Task: estimate the r2SCAN+rVV10 result for a Cl atom (bonded to 2 Ga of the surface) of reacted ZrCl4 (split into Cl3Zr (on Ga and O) and Cl (on Ga)) on clean β-Ga2O3(010) slab (coverage 0.73 per nm²) (remark: the surface is metastable, as it has a lower form; other products may be lower).
Answer: shortest bond length Cl-Ga (to the surface) 2.22 Å, longest bond length Cl-Ga (to the surface) 2.45 Å and height above the adsorbate-free surface's top heavy atom 1.3 Å